| formula | symmetry | system | functional | result |
|---|---|---|---|---|
| FeF₃ (iron(III) fluoride) | P6₃22 | - | r²SCAN | net magnetic moment 0.00 μB per atom |
| Hf₂ZnAl₃ | R3̄m | - | r²SCAN | net magnetic moment 0.00 μB per atom |
| Li5Mn3P4 | P-42m | - | r²SCAN | density 2.76 g/cm³; energy above competing phases 20 meV/atom; cohesive energy 3.33 eV/atom; states at Fermi level 0.33 per eV per atom |
| Ca₆MgPd₂ | Immm | ISPIN = 1 | r²SCAN | formation energy -0.38 eV per atom |
| Ag₄BeF₄ | F4̄3m | - | HSE06 | formation energy -1.55 eV per atom |
| LaNiAs | P6₃/mmc | - | r²SCAN | density 7.34 g/cm³; energy above competing phases 47 meV/atom; cohesive energy 5.00 eV/atom; states at Fermi level 0.31 per eV per atom |
| La₂RhCd | Fm3̄m | - | r²SCAN | net magnetic moment 0.00 μB per atom |
| Cd5(BO3)3Cl | Cm | - | HSE06 | theoretical least direct gap 3.63 eV |
| BaMgBi₂ | Imm2 | - | r²SCAN | formation energy -0.81 eV per atom |
| Ba₂CrRuO₆ | Fm3̄m | - | r2SCAN+U | density 6.90 g/cm³; energy above competing phases 31 meV/atom |
| K₂NbVCl₆ | P3̄m1 | - | r2SCAN+rVV10 | largest atomic moment 2.25 μB; magnetisation 0.00 T |
| MgAl2Se4 | R3m | - | HSEsol | volume 23.1 Å³ per atom |
| AgHgF4 | P4/mbm | - | r²SCAN | formation energy -1.46 eV per atom |
| Cs₂CrCl₄ (cesium tetrachlorochromate(II)) | Cmce | - | PBE+U | formation energy -1.91 eV per atom |
| Li₃Ge | P6̄m2 | - | GGA-PBE | formation energy -0.34 eV per atom |
| Bi₂Ge₂PoTe₄ | P3m1 | - | r2SCAN+D4 | net magnetic moment 0.00 μB per atom |